DFT results

With HSEsol, we obtain for monoclinic Cu3BrI2 in Cm, monoclinic (Cm order) a calculated band gap of 2.19 eV.
Calculations on trigonal Ge2ScGaTe5 in P3m1, trigonal with HSEsol yield a calculated band gap of 0.00 eV.
Calculations on tetragonal GaNbO4 in P-4m2, tetragonal with DFT (PBEsol) yield a calculated band gap of 2.35 eV.
Calculations on trigonal GaScO3 in P3m1, trigonal with DFT (PBE) yield a calculated band gap of 2.81 eV.